Computed values

Crystal  Space group  System  Method  Remark  Result  experimental value
In2GaAl2P5  I-4m2  -  r²SCAN  -  unit cell dimension a 3.982 Å; lattice parameter c 28.30 Å; calculated density 3.761 g/cm³; avg. NN distance rNN 2.414 Å; shortest Ga–neighbor distance in the first coordination shell 2.385 Å; largest Ga–ligand distance in the first coordination shell 2.385 Å  -
In₅AlN₆  No. 156  -  r²SCAN  -  unit cell dimension a 3.470 Å; lattice parameter c 16.93 Å; calculated density 6.441 g/cm³; avg. NN distance rNN 2.087 Å  -
Na₂TiTeO₆  No. 146  -  r²SCAN  -  unit cell dimension a 5.224 Å; lattice parameter c 15.69 Å; calculated density 4.264 g/cm³; avg. NN distance rNN 1.994 Å; mean Na–neighbor distance (6 nearest neighbors) 2.403 Å  -
LiNbTe₂  No. 194  -  HSE06  -  unit cell dimension a 3.746 Å; lattice parameter c 14.74 Å; calculated density 6.585 g/cm³; avg. NN distance rNN 2.818 Å  -
Cs2CaI3Cl  Immm  -  r²SCAN  -  unit cell dimension a 5.395 Å; lattice parameter b 6.141 Å; lattice parameter c 19.67 Å; calculated density 3.679 g/cm³; avg. NN distance rNN 3.218 Å  -
CdHgTe₂  No. 31  at 1 GPa  r²SCAN  -  unit cell dimension a 4.612 Å; lattice parameter b 9.212 Å; lattice parameter c 6.505 Å; calculated density 6.827 g/cm³; avg. NN distance rNN 2.818 Å; mean Cd-site bond distance (CN = 4) 2.817 Å  -
LaTi₂Pd₂  No. 69  -  r²SCAN  -  unit cell dimension a 6.276 Å; lattice parameter b 6.272 Å; lattice parameter c 10.58 Å; calculated density 7.138 g/cm³; avg. NN distance rNN 2.736 Å; mean Pd–neighbor distance (5 nearest neighbors) 2.595 Å  -
HfZrNbTe₆  No. 156  -  r2SCAN+rVV10  -  unit cell dimension a 3.882 Å; lattice parameter c 20.31 Å; calculated density 7.068 g/cm³; avg. NN distance rNN 2.862 Å; shortest Zr–neighbor distance in the first coordination shell 2.885 Å; largest Zr–ligand distance in the first coordination shell 2.887 Å  -
TaRu₅Si₄  No. 123  -1.5% biaxial strain in the (110) plane  r²SCAN  -  unit cell dimension a 2.914 Å; lattice parameter c 15.09 Å; calculated density 10.36 g/cm³; avg. NN distance rNN 2.482 Å; shortest Ru–neighbor distance in the first coordination shell 2.428 Å; largest Ru–ligand distance in the first coordination shell 2.914 Å  -
PbCdSn2Se4  C2/m  +1.5% biaxial strain in the (010) plane  HSE06  -  unit cell dimension a 14.16 Å; lattice parameter b 4.197 Å; lattice parameter c 7.508 Å; calculated density 6.604 g/cm³; avg. NN distance rNN 2.900 Å; shortest Pb–neighbor distance in the first coordination shell 3.059 Å  -
MgZnS₂  No. 160  -  r²SCAN  -  unit cell dimension a 3.900 Å; lattice parameter c 19.17 Å; calculated density 3.034 g/cm³; avg. NN distance rNN 2.361 Å; min. NN distance for Zn 2.332 Å  -
Ta₃AlC₂ MAX phase  -  +1% uniaxial strain along [0001]  r²SCAN  -  unit cell dimension a 3.080 Å; lattice parameter c 19.39 Å; calculated density 12.38 g/cm³; avg. NN distance rNN 2.307 Å; shortest Ta–neighbor distance in the first coordination shell 2.189 Å; largest Ta–ligand distance in the first coordination shell 2.213 Å  unstrained Ta3AlC2 (MAX phase, P63/mmc): a = 3.09, c = 19.15 Å; unstrained Ta3AlC2 (P63/mmc): density = 12.2 g/cm³ (theoretical density from lattice parameters)
AcAlTe₂  No. 11  -  r²SCAN  -  unit cell dimension a 6.531 Å; lattice parameter b 4.549 Å; lattice parameter c 9.136 Å; calculated density 6.647 g/cm³; avg. NN distance rNN 2.964 Å; lattice parameter β (conventional cell) 110.4 deg  -
LaLuO3  Pnma  +1% uniaxial strain along [100]  r²SCAN  -  unit cell dimension a 6.069 Å; lattice parameter b 8.347 Å; lattice parameter c 5.799 Å; calculated density 8.182 g/cm³; avg. NN distance rNN 2.240 Å; shortest O–neighbor distance in the first coordination shell 2.203 Å  -
Cu₂CdSnS₂Te₂  No. 42  -  r²SCAN  -  unit cell dimension a 8.352 Å; lattice parameter b 8.376 Å; lattice parameter c 11.65 Å; calculated density 5.523 g/cm³; avg. NN distance rNN 2.451 Å  -
In₃GaN₄  No. 166  -  r²SCAN  -  unit cell dimension a 3.217 Å; lattice parameter c 31.61 Å; calculated density 8.269 g/cm³; avg. NN distance rNN 2.260 Å  -
Cd2Hg2Se3Te  Pm  -  r²SCAN  -  unit cell dimension a 7.233 Å; lattice parameter b 4.434 Å; lattice parameter c 7.652 Å; calculated density 6.702 g/cm³; avg. NN distance rNN 2.688 Å; lattice parameter β (conventional cell) 90.03 deg  -
lutetium vanadate  No. 63  -  r²SCAN  -  unit cell dimension a 5.764 Å; lattice parameter b 8.594 Å; lattice parameter c 6.925 Å; calculated density 5.614 g/cm³; avg. NN distance rNN 1.785 Å  LuVO4 (zircon-type, I41/amd): density = 6.266 g/cm³ (single crystal, 296 K, X-ray density, single-crystal X-ray diffraction)
AlSn₃Cu₂  No. 42  -3.6% uniaxial strain along [010]  r²SCAN  -  unit cell dimension a 5.436 Å; lattice parameter b 8.919 Å; lattice parameter c 9.360 Å; calculated density 7.468 g/cm³; avg. NN distance rNN 2.734 Å; shortest Sn–neighbor distance in the first coordination shell 2.761 Å  -
ZnV2O6  C2  +0.75% biaxial strain in the (100) plane  PBEsol  doubtful  unit cell dimension a 9.915 Å; strain perpendicular to the (100) plane 0.414 %  -
Pb₂CdSnTe₄  No. 99  -  r²SCAN  -  unit cell dimension a 4.534 Å; lattice parameter c 12.71 Å; calculated density 7.351 g/cm³; avg. NN distance rNN 3.086 Å  -
Ti₅Ru  No. 65  -  r²SCAN  -  unit cell dimension a 4.524 Å; lattice parameter b 13.94 Å; lattice parameter c 3.093 Å; calculated density 5.798 g/cm³; avg. NN distance rNN 2.658 Å  -
In3Al2GaSb6  P31m  +1.5% biaxial strain in the (0001) plane  r²SCAN  -  unit cell dimension a 7.873 Å; lattice parameter c 7.351 Å; calculated density 5.044 g/cm³; avg. NN distance rNN 2.727 Å; shortest Al–neighbor distance in the first coordination shell 2.681 Å; largest Al–ligand distance in the first coordination shell 2.752 Å  -
LaHTeSe  No. 6  -  PBEsol  -  unit cell dimension a 6.018 Å; lattice parameter b 4.645 Å; lattice parameter c 7.491 Å; calculated density 5.498 g/cm³; avg. NN distance rNN 2.285 Å; lattice parameter β (conventional cell) 92.02 deg  -